First-principles data

With RPBE//rev-vdW-DF2, we obtain for the Rh(100)-mediated conversion of the SiOC(CH₃)(CHC(CH₃)(O)) adsorbate to acetylacetonate and Si adspecies (acac: acetylacetonate) (remark: not checked against measurements) a reaction energy relative to isolated adsorbed species, without coadsorbate interactions of 0.03 eV.
Calculations on the reaction CHCHC* → CHC* + CH* on Mo/Si-terminated tetragonal MoSi₂(110) with rev-vdW-DF2 (remark: not checked against measurements) yield a reaction energy relative to isolated adsorbed species, without coadsorbate interactions of 0.25 eV.
With r2SCAN on r2SCAN+rVV10 geometries, we obtain for the reaction Se-Se + H2S → Se-SH + H-Se of one molecule with one Se-Se bond in glassy GeSe₂ (at one 2.34 Å bond picked for a low transition state, with the attacked Se bonded to 1 Se and 1 Ge, and the leaving Se to 1 Se and 1 Ge at an angle of 102° to the bond) (remark: the same calculation in r2SCAN+rVV10 missed its lab check on reaction energies; a learned potential made the glass) an energy of the product minus that of the free molecule plus the empty glass of 0.97 eV.
Calculations on the etch step (*Cl)(*SbCl)GaCl2 → the surface without it + GaCl3(g) (GaCl3 leaving; once the site has reacted with 3 Cl2) on GaSb(110) at zero adsorbate coverage (1.58 nm² cell) with RPBE//r2SCAN+rVV10 (remark: not checked against measurements; other bonds change too) yield an overall reaction energy to the desorbed products of -0.78 eV and a desorption energy (E_des) of the gas-phase product of 0.35 eV.
With r2SCAN+rVV10//rev-vdW-DF2, we obtain for SiHF₂(a) → SiF₂(a) + H(a) on the Ir(100) facet (remark: not checked against measurements) a reaction energy relative to isolated adsorbed species, without coadsorbate interactions of -1.44 eV.
With optB88-vdW//rev-vdW-DF2, we obtain for the reaction cyclo[C(CH2CH3)(SiH)CHCHCHCH]* → cyclo[C(CH2CH3)(Si)CHCHCHCH]* + H* on Co/Si-terminated CoSi2(110) (remark: not checked against measurements) a reaction energy relative to isolated adsorbed species, without coadsorbate interactions of 0.14 eV.
Calculations on the reaction In-O + H2S → In-SH + H-O of one molecule with one In-O bond in glassy InGaZnO₄ (at one 2.13 Å bond picked as typical, with the attacked In bonded to 6 O, and the leaving O to 1 Ga and 2 In at angles of 98° and 136° to the bond) with r2SCAN on r2SCAN+rVV10 geometries (remark: the same calculation in r2SCAN+rVV10 missed its lab check on reaction energies; a learned potential made the glass; other bonds change too; the search is unsure in glasses with a metal; the molecule falls apart with no barrier) yield an energy of the product minus that of the free molecule plus the empty glass of 2.10 eV.
With RPBE//rev-vdW-DF2, we obtain for the reaction SiBrN(CH3)2* → N(CH3)2* + SiBr* on Si-terminated C49-TiSi2(021) (axes a < c < b) (remark: not checked against measurements) a reaction energy relative to isolated adsorbed species, without coadsorbate interactions of -0.32 eV.
Calculations on the reaction O-H* + GaMe3 → O-GaMe2* + CH4 (first ligand exchange) on m-HfO₂(1̄11) carrying 2.3 terminal OH/nm², 2.3 bridging OH/nm² and 2.3 H₂O/nm² (1.31 nm² cell) with ωB97M-V//r2SCAN+rVV10 (remark: not checked against measurements) yield a net reaction energy including product desorption, from separated reactants to separated products of -2.06 eV, an energy of the separated products relative to the separated reactants, at the best site found of -2.23 eV, an E_rxn with the gaseous product still adsorbed, relative to the separated reactants of -2.36 eV and an E_des of the gaseous product of 0.30 eV.
Calculations on the reaction Hf-O + HCl → Hf-Cl + H-O of one molecule with one Hf-O bond in glassy HfAl₂O₅ (at one 2.11 Å bond picked as typical, with the attacked Hf bonded to 7 O, and the leaving O to 2 Al and 1 Hf at angles of 100° and 101° to the bond) with r2SCAN on r2SCAN+rVV10 geometries (remark: the same calculation in r2SCAN+rVV10 missed its lab check on reaction energies; a learned potential made the glass; other bonds change too; the search is unsure in glasses with a metal; the molecule falls apart with no barrier; the attacked bond doesn't fully break) yield an energy of the product minus that of the free molecule plus the empty glass of 2.19 eV.
With rev-vdW-DF2 on r2SCAN+rVV10 geometries, we obtain for the reaction Ga-O + H2 → Ga-H + H-O of one molecule with one Ga-O bond in glassy Ga₂O₃ (lowest found in a search over such bonds) (remark: the same calculation in r2SCAN+rVV10 missed its lab check on reaction energies; a learned potential made the glass; the search is unsure in glasses with a metal; reducing the cations instead may be far more favourable; the attacked bond doesn't fully break) an energy of the product minus that of the free molecule plus the empty glass of -0.52 eV.
With optB88-vdW//rev-vdW-DF2, we obtain for adsorbed Si₃H₈ splitting into adsorbed SiH₃SiH₂ and adsorbed SiH₃ on the Si-terminated (110) facet of Mo₃Si, precovered with 3.0 CO nm⁻² (1.35 nm² cell) (remark: not checked against measurements; it may split as it lands; an adsorbate has partly split) a reaction energy relative to isolated adsorbed species, without coadsorbate interactions of -0.83 eV.
With rev-vdW-DF2//r2SCAN+rVV10, we obtain for the reaction N-H* + WF6 → N-WF5* + HF (first ligand exchange) on (101̄0)-oriented beta-Si₃N₄ with surface concentrations of 4.5 NH₂/nm2 and 4.5 NH/nm2 (1.32 nm² cell) (remark: not checked against measurements; other bonds change too) a reaction energy after byproduct desorption, relative to the separated reactants of -0.72 eV, a net energy change for adsorption plus surface reaction, starting from separated reactants and excluding product desorption of -1.27 eV and a desorption energy E_des of the gaseous product of 0.55 eV.
Calculations on the reaction Si-C + HBr → Si-Br + H-C of one molecule with one Si-C bond in amorphous hydrogenated silicon carbide (a-SiC:H) containing 42 at.% hydrogen (Si₄₀C₄₄H₆₀ model) (at one 1.89 Å bond picked for a low product, with the attacked Si bonded to 4 C, and the leaving C to 1 H and 3 Si at angles of 84°, 113° and 116° to the bond) with rev-vdW-DF2 on r2SCAN+rVV10 geometries (remark: the same calculation in r2SCAN+rVV10 missed its lab check on reaction energies; the glass is a bond-switching model) yield an energy of the product minus that of the free molecule plus the empty glass of -1.42 eV.
With rev-vdW-DF2, we obtain for the reaction Mo(acac)2* + O* → Mo(CH3C(O)CHC(CH2)O)(acac)* + OH* on Mo(111) (acac: acetylacetonate) (remark: this method puts whole depositions too far uphill) a reaction energy relative to isolated adsorbed species, without coadsorbate interactions of 0.30 eV.
Calculations on Mo(N(CH₃)₂)3* → Mo(N(CH₃)₂)2* + N(CH₃)₂* on the Si-terminated Mo₅Si₃(110) surface with RPBE//rev-vdW-DF2 (remark: this method puts whole depositions too far uphill) yield a reaction energy relative to isolated adsorbed species, without coadsorbate interactions of -1.48 eV.
With rev-vdW-DF2//r2SCAN+rVV10, we obtain for the reaction CH3* + H* → CH4(g) (recombinative desorption) at two top atoms that face each other across a trough (In-CH3 and As-H) on otherwise adsorbate-free InAs(110) surface (1.57 nm² cell) (remark: not checked against measurements) a reaction energy with products at infinite separation of -0.86 eV, a pre-desorption reaction energy (to adsorbed products) of -1.01 eV and an E_des of the gaseous product of 0.14 eV.
With HSE06-D3(BJ)//r2SCAN+rVV10, we obtain for the etch step (*Ge)SiBr3 → *GeBr + SiBr2(g) (SiBr2 leaving) on Ge(111) surface with each topmost Ge atom bonded to one H atom (1.25 nm² cell) (remark: r2SCAN+rVV10 missed its lab check on desorption) an energy of reaction to form the isolated products of 2.24 eV and a desorption energy of the gas-phase product of 0.72 eV.
With optB88-vdW//rev-vdW-DF2, we obtain for the dissociation of adsorbed SiClF into adsorbed SiF and adsorbed Cl on the Si-terminated (021) surface of ZrSi₂ (c < a < b setting) (remark: not checked against measurements) a reaction energy relative to isolated adsorbed species, without coadsorbate interactions of -0.66 eV.
Calculations on the ligand transfer O* + SF4 → O-SF3* + F*, which hands F to a top Al atom (originally bonded to 3 O) on clean surface of amorphous Al₂O₃ (1.11 nm² cell) with RPBE//r2SCAN+rVV10 (remark: not checked against measurements; one patch of a glass that a learned potential made) yield a reaction energy with the separated reactants as the zero of energy of -1.50 eV.
With r2SCAN+rVV10, we obtain for the etch step (*Ge)2(*GeF)SiF → the surface without it + SiF2(g) (SiF2 leaving, with its neighbour's F) on Si₀.₅Ge₀.₅(100)(2×1) with one F per dimer atom (at a site where one Si atom starts bonded to F at 1.59, Ge at 2.38, Ge at 2.39, Ge at 2.46 Å, 1.22 nm² cell) (remark: this method missed its lab check on desorption; for the first to leave a perfect terrace; one random arrangement of the alloy) an overall reaction energy to the desorbed products of 3.01 eV.
With optB88-vdW//rev-vdW-DF2, we obtain for AlCl₃* → AlCl₂* + Cl* on the Al-terminated NiAl(100) surface (remark: this method puts whole depositions too far uphill) a reaction energy relative to isolated adsorbed species, without coadsorbate interactions of 0.01 eV.
With rev-vdW-DF2//r2SCAN+rVV10, we obtain for the ligand transfer Cl* + Ga(CH3)3 → CH3* + GaCl(CH3)2, which hands CH3 to a top Cu atom (originally bonded to 3 Cl) on (110) surface of CuCl (1.60 nm² cell) (remark: not checked against measurements; other bonds change too; the whole slab distorted, so it may not be the real surface) an energy change from the separated reactants to the products as adsorbed, desorption not included of -0.36 eV.
Calculations on the etch step *ZnF2 + *O + HF(g) + H2O(g) → *ZnF2-F + *O-H + H2O(g), where F is shared with Zn and Zn (HF splitting its H-F bond over ZnF2 and O, with H2O as the proton's relay) on fluorinated wurtzite ZnO(0001), with 5.6 bridging F per nm² (1.08 nm² cell) with rev-vdW-DF2//r2SCAN+rVV10 (remark: not checked against measurements; other bonds change too; the polar slab has an unscreened field; the product isn't quite the equation's) yield a reaction energy ΔE = E(separated products) − E(separated reactants) of -0.57 eV, an energy change from the separated reactants to the products as adsorbed, desorption not included of -1.58 eV and a desorption energy (E_des) of the gas-phase product of 1.02 eV.